DFT results

amorphous InGaZnO₄, Zn atom (bonded to 4 O; 3.55 Å from the defect) at an O vacancy holding one H (charge +1; as H on metal; the missing O was bonded to 1 Ga and 2 Zn; nearest metals Zn at 1.8 Å, Zn at 2.6 Å, Ga at 3.5 Å, Zn at 3.6 Å and Zn at 3.6 Å) by r²SCAN (remark: not checked against measurements; a learned potential made the glass; includes a lasting rearrangement of the glass; without the cell's charged background, about 0.2 eV higher per unit of positive charge; with the core hole its sign may differ) → ΔEB(Zn 1s, initial state) with respect to the pristine-film Zn average 0.25 eV, initial-state Zn 1s core-level shift (CLS) from the same atom's binding energy in the pristine structure 0.05 eV